| formula | symmetry | theory | result |
|---|---|---|---|
| Sr5NbN5 | Pbcm, orthorhombic | DFT (r2SCAN) | mean on site force constant (Sr) 107 N/m; mean on site force constant (Nb) 551 N/m; mean on site force constant (N) 152 N/m |
| La3NiAlS7 | P6_3, hexagonal | DFT (r2SCAN) | mean on site force constant (La) 116 N/m; mean on site force constant (Ni) 76 N/m; mean on site force constant (Al) 217 N/m; mean on site force constant (S) 112 N/m |
| ScFeGe | P-62m, hexagonal | DFT (r2SCAN) | mean on site force constant (Sc) 117 N/m; mean on site force constant (Fe) 120 N/m; mean on site force constant (Ge) 154 N/m |
| VO2F | Pnma, orthorhombic | r²SCAN+rVV10 | mean on site force constant (V) 671 N/m; mean on site force constant (O) 287 N/m; mean on site force constant (F) 180 N/m |
| SrNi2Fe(PO4)3 | Imma, orthorhombic | r²SCAN+U | mean on site force constant (Sr) 91 N/m; mean on site force constant (Ni) 201 N/m; mean on site force constant (Fe) 274 N/m; mean on site force constant (P) 984 N/m; mean on site force constant (O) 339 N/m |
| ordered Mg0.75Cd0.25Se | P-43m, cubic | r²SCAN+rVV10 | mean on site force constant (Mg) 99 N/m; mean on site force constant (Cd) 92 N/m; mean on site force constant (Se) 115 N/m |
| TaW3 | P2/m | DFT (r2SCAN) | mean on site force constant (Ta) 316 N/m; mean on site force constant (W) 294 N/m |
| BaGe2P2 | P4_2mc, tetragonal | DFT (r2SCAN) | mean on site force constant (Ba) 49 N/m; mean on site force constant (Ge) 183 N/m; mean on site force constant (P) 133 N/m |